First-principles data

Calculations on C7H5IO2 (space group P21) with rVV10 yield a lowest optical phonon frequency at Γ (imaginary shown as negative) of 27.45 cm⁻¹. With HSE06, we obtain for Al2Ga2Lu3N7 (space group R3m) an average electron effective mass of 0.34 mₑ. With SevenNet-0 (machine-learned potential), we obtain for HfMn2P2 (space group I4/mmm) a V/N of 13 A^3/atom. Calculations on LaGaO3 (space group Pm-3m) with mBEEF yield a formation energy of -2.9 eV atom⁻¹.